Computed values

With hybrid DFT (HSE06), we obtain for the (110) surface of B19 WIr [Pmma] (8.2 Å film) (remark: doubtful: it includes the strain energy of another functional's geometry) a γ_surf of 3.66 J/m². Calculations on the (001) surface of IrIn2O6 [Pnnm] (13.1 Å film) with hybrid DFT (HSE06) (remark: doubtful: it includes the strain energy of another functional's geometry) yield a γ_surf of 1.44 J/m². With HSE12s, we obtain for the cubic FeRh2In(110) surface [Fm-3m] (film thickness 6.5 Å) (remark: doubtful: it includes the strain energy of another functional's geometry) a γ_surf of 1.72 J/m². Calculations on the tetragonal Cu2PSe4(101) surface [I-42m] (film thickness 14.5 Å) with DFT (r2SCAN) yield a γ_surf of 0.27 J/m². With SG4, we obtain for the hexagonal YZrB4(11-20) surface [P6/mmm] (film thickness 6.4 Å) (remark: doubtful: it includes the strain energy of another functional's geometry) a γ_surf of 3.20 J/m². Calculations on the (010) surface of GeSiO4 [Cmmm] (12.3 Å film) with r2SCAN+D3(BJ)-ATM yield a γ_surf of 1.41 J/m². With DFT-PBEsol, we obtain for the monoclinic HfTiMo2N4(010) surface [C2/m] (film thickness 4.3 Å) a γ_surf of 2.70 J/m². With DFT (r2SCAN), we obtain for the rhombohedral Ag8Cu(0001) surface [R-3] (film thickness 6.9 Å) a γ_surf of 0.91 J/m². With vdW-DF-C09, we obtain for the (001) surface of Ca2LaCu4Ga2 [C2/m] (16.1 Å film) (remark: doubtful: it includes the strain energy of another functional's geometry) a γ_surf of 1.18 J/m². Calculations on the double perovskite MgLa2IrO6(010) surface (film thickness 8.4 Å) with DFT (r2SCAN) yield a γ_surf of 1.49 J/m². With hybrid DFT (HSE06), we obtain for the monoclinic CaBi2O4(001) surface [C2/m] (film thickness 6.1 Å) a γ_surf of 0.19 J/m². With DFT-PBEsol, we obtain for the (10-10) surface of MnNi3Ga2 [P-3m1] (3.5 Å film) a γ_surf of 1.97 J/m². With HSEsol, we obtain for the cubic MgScNiCu(110) surface [F-43m] (film thickness 4.4 Å) (remark: doubtful: it includes the strain energy of another functional's geometry) a γ_surf of 1.31 J/m². With PET-OMat-S (machine-learned potential), we obtain for the monoclinic LiFePb2O6(010) surface [C2/c] (film thickness 7.9 Å) (remark: not the ground state) a γ_surf of 0.72 J/m². Calculations on the trigonal Rh2In3(0001) surface [P-3m1] (film thickness 16.4 Å) with HSEsol (remark: doubtful: it includes the strain energy of another functional's geometry) yield a γ_surf of 1.13 J/m². Calculations on the monoclinic Pb5SSe3Te(010) surface [Cm] (film thickness 8.7 Å) with hybrid DFT (HSE06) yield a γ_surf of 0.23 J/m². Calculations on the (110) surface of Ti4FeRh [P4/mmm] (8.5 Å film) with PET-OMat-S (machine-learned potential) yield a γ_surf of 1.84 J/m². Calculations on the orthorhombic CrAsTe(100) surface [Pca21] (film thickness 9.4 Å) with DFT (r2SCAN) yield a γ_surf of 0.71 J/m². With DFT-PBEsol, we obtain for the tetragonal InGa2Al2N5(110) surface [I4mm] (film thickness 8.6 Å) a γ_surf of 0.81 J/m². With DFT (r2SCAN), we obtain for the (11-20) surface of CoCuIn3 [P3m1] (4.4 Å film) a γ_surf of 0.96 J/m². With hybrid DFT (HSE06), we obtain for the rhombohedral MgHfAs2(11-20) surface [R3m] (film thickness 5.7 Å) (remark: doubtful: it includes the strain energy of another functional's geometry) a γ_surf of 1.15 J/m². Calculations on the orthorhombic Fe5PtPdNi3(010) surface [Amm2] (film thickness 7.2 Å) with BLYP (remark: doubtful: it includes the strain energy of another functional's geometry) yield a γ_surf of 1.70 J/m². Calculations on the orthorhombic Ti3Ga(100) surface [Pmmn] (film thickness 6.9 Å) with HISS (remark: doubtful: it includes the strain energy of another functional's geometry) yield a γ_surf of 2.27 J/m². Calculations on the orthorhombic Ta2CN(110) surface [Cmc21] (film thickness 12.4 Å) with r2SCAN+rVV10 yield a γ_surf of 3.26 J/m². With hybrid DFT (HSE06), we obtain for the (100) surface of SrScAs [P4/nmm] (10.6 Å film) (remark: doubtful: it includes the strain energy of another functional's geometry) a γ_surf of 0.79 J/m². Calculations on the tetragonal MgCd4S3Te2(100) surface [I-4m2] (film thickness 6.5 Å) with DFT-PBEsol yield a γ_surf of 0.39 J/m². Calculations on the elpasolite Rb2NaCrF6(110) surface (film thickness 5.9 Å) with DFT-PBEsol yield a γ_surf of 0.45 J/m². Calculations on the tetragonal V5Mo4Rh(101) surface [P4/mmm] (film thickness 11.9 Å) with DFT (r2SCAN) yield a γ_surf of 3.14 J/m². With DFT (r2SCAN), we obtain for the orthorhombic Pt6Ni5Zn(001) surface [Immm] (film thickness 11.4 Å) (remark: doubtful) a γ_surf of 2.30 J/m². With HISS, we obtain for the (11-20) surface of La2IrAg [R-3m] (4.2 Å film) (remark: doubtful: it includes the strain energy of another functional's geometry) a γ_surf of 0.86 J/m². With vdW-DF2, we obtain for the hexagonal MoRu4Co(11-20) surface [P-6m2] (film thickness 8.1 Å) (remark: doubtful: it includes the strain energy of another functional's geometry) a γ_surf of 2.31 J/m². Calculations on the orthorhombic CoNi2Te2(010) surface [Ibam] (film thickness 20.7 Å) with hybrid DFT (HSE06) (remark: doubtful: it includes the strain energy of another functional's geometry) yield a γ_surf of 0.37 J/m².